Calculated properties

Within BEEF-vdW, Fe1 Ir2 (P3̄m1, #164) (spins parallel) is found to have a maximum local spin moment of 2.633 Bohr magnetons.
Ag1 Au1 Ni1 Sn1 (P3m1, #156) (at 5 GPa) was studied in PBEsol+DMFT, where its calculated electronic band gap equals 0.00 eV.
C3 Ge7 Si4 (R3m, #160) (+2.4% biaxial strain in the (0001) plane) was studied in r²SCAN, where its strain component in the direction normal to (0001) equals -0.781 %.
Al3 La2 Pd4 Si1 (P4̄m2, #115) was studied in PBEsol (remark: without LO-TO splitting), where its maximum zone-center phonon frequency (no LO-TO splitting) equals 303 1/cm.
Within SCAN+rVV10, Au1 Ca1 Ga1 La1 (F4̄3m, #216) is found to have a formation energy per atom of -0.80 eV atom⁻¹.
Within WC, magnesium boron nitride (P4/mmm, #123) (+1.5% biaxial strain in the (100) plane) is found to have an energy difference ΔE with respect to the unstrained lattice of 4.594 meV atom⁻¹ and a direction-averaged in-plane stress σip (positive for tension) of 4.397 GPa.
Within PBEsol, C1 Nb1 Ti1 (R3m, #160) is found to have a formation energy per atom of -0.60 eV atom⁻¹.
Within SevenNet-0 (machine-learned potential), Zn2Cd6S7Se (P3m1) is found to have a compression modulus of 54 GPa.
Within HSE06, Hf3 Si4 Ta4 Ti1 (Amm2, #38) (-1% uniaxial strain along [010]) is found to have a density of electronic states g(E) within roughly 0.4 eV on either side of the Fermi level of 0.351 states/eV per atom.
Within TM, Al1 Y1 Zn2 (Cmcm, #63) (remark: doubtful: it includes the strain energy of another functional's geometry) is found to have a formation energy per atom of -0.41 eV atom⁻¹.
Within HSE06, Hg1 Pb2 Sn1 Te4 (P2/m, #10) is found to have a calculated electronic band gap of 0.00 eV.
Within optB88-vdW, KIrS2 (R-3m) is found to have a C13 of 48.10 GPa, a C33 of 93.97 GPa, a C44 of 42.72 GPa, a VRH Poisson's ratio of 0.263, a longitudinal sound speed in the polycrystalline material of 4.734 km/s and an aggregate shear-wave velocity VS of 2.687 km/s.
Within r²SCAN, C6 Hf1 Ta6 V2 (Immm, #71) (-3.6% biaxial strain in the (010) plane) is found to have an energy difference ΔE with respect to the unstrained lattice of 54.17 meV atom⁻¹ and a direction-averaged in-plane stress σip (positive for tension) of -20.66 GPa.
Ni1 Pd4 Ru4 (I4/mmm, #139) (+1% uniaxial strain along [001]) was studied in r²SCAN, where its lattice parameter along the a axis equals 8.125 Å, its lattice constant c equals 3.810 Å, its volumetric mass density equals 11.73 g/cm3, its ⟨dNN⟩ equals 2.615 Å, its minimum first-shell coordination distance d_min of Ni equals 2.690 Å and its distance from nickel to the furthest atom in its first coordination sphere equals 2.800 Å.
Al1 Ga6 Mg1 (P4/mmm, #123) (at 2.5 GPa) was studied in r²SCAN+rVV10, where its atomic volume equals 16.6 Å^3/atom.
Fe4 Pd1 Pt1 (F4̄3m, #216) (-1% uniaxial strain along [001]) was studied in PBEsol, where its magnetization M equals 1.65 μB/atom.